Calculated properties

With r²SCAN+D3(BJ)-ATM, we obtain for a neutral missing Br atom (15-fold site) in hexagonal Sr₇H₁₂Br₂ in P-6 (pure-element reservoirs, 63-atom supercell) (remark: doubtful: a label or description may not fit the structure that was computed) an E_form of 4.53 eV.

With MACE-MPA-0+D3(BJ) (machine-learned potential), we obtain for a neutral Sr vacancy (6-fold site) in Sr4Te3 in R-3m (28-atom cell, Sr-rich) an E_form of 3.11 eV.

With r²SCAN+rVV10, we obtain for a neutral Pd-on-Fe antisite in orthorhombic Fe₄PtPd₃ in Cmmm (pure-element reservoirs, 32-atom supercell) (remark: doubtful: it includes the strain energy of another functional's geometry) an E_form of -0.02 eV.

With r²SCAN+D3(BJ)+SOC, we obtain for a neutral missing Pd atom (next to 4 Cu, 2 Hf and 6 Pd) in monoclinic HfPd₅Cu₂ in C2/m (pure-element reservoirs, 32-atom supercell) (remark: doubtful: it includes the strain energy of another functional's geometry) an E_form of 2.24 eV.

With SevenNet-0 (machine-learned potential), we obtain for a neutral O interstitial in trigonal Ba₃OS₂ in P-3m1 (pure-element reservoirs, 24-atom supercell) an E_form of -0.68 eV.

Calculations on a neutral missing Ge atom (4-fold site) in tetragonal La₂Rh₄Ge₃Si in P-4m2 (pure-element reservoirs, 40-atom supercell) with vdW-DF3-opt2 (remark: doubtful: it includes the strain energy of another functional's geometry) yield an E_form of 1.59 eV.

With MACE-MPA-0 (machine-learned potential), we obtain for a neutral missing Ni atom in tetragonal Hf₄NiAl in P4/mcc (pure-element reservoirs, 24-atom supercell) an E_form of 2.12 eV.

Calculations on a neutral Sr interstitial in Ba5Sr2Au2 in P-3m1 (36-atom cell, from the pure elements) with HSE06 (remark: doubtful: it includes the strain energy of another functional's geometry) yield an E_form of 1.52 eV.

Calculations on a neutral In-on-Ag antisite (10-fold site) in trigonal Au₃Ag₂In₄ in P3m1 (pure-element reservoirs, 36-atom supercell) with r2SCAN yield an E_form of -0.70 eV.

With r2SCAN, we obtain for a neutral missing O atom (next to 1 Ge and 2 Hf) in monoclinic Hf₂TiGeO₈ in P2/m (pure-element reservoirs, 24-atom supercell) (remark: doubtful) an E_form of 5.42 eV.

Calculations on a neutral Rh vacancy in Y2HfRh2 in P4/mbm (30-atom cell, from the pure elements) with r2SCAN yield an E_form of 2.44 eV.

Calculations on a neutral missing O atom in scheelite ScVO₄ (pure-element reservoirs, 24-atom supercell) with r2SCAN yield an E_form of 4.43 eV.

With LAK, we obtain for a neutral Mo-on-Se antisite (next to 2 Mo and 1 W) in a sheet of WMo₂Se₆ (pure-element reservoirs, 27-atom supercell) (remark: doubtful: it includes the strain energy of another functional's geometry) an E_form of 4.23 eV.

Calculations on a neutral missing Al atom (site 2 of 2) in trigonal Ga₆Al₂AsSb₇ in P3m1 (pure-element reservoirs, 48-atom supercell) with r²SCAN+D3(BJ)-ATM (remark: doubtful: it includes the strain energy of another functional's geometry) yield an E_form of 2.63 eV.

Calculations on a neutral missing Sb atom in a sheet of TiSbSe₄ (pure-element reservoirs, 36-atom supercell) with vdW-DF3-opt1 (remark: doubtful: it includes the strain energy of another functional's geometry) yield an E_form of 1.72 eV.

With OFR2, we obtain for a neutral Ba interstitial in trigonal BaIrPtO₆ in P312 (pure-element reservoirs, 27-atom supercell) (remark: doubtful: it includes the strain energy of another functional's geometry) an E_form of -3.75 eV.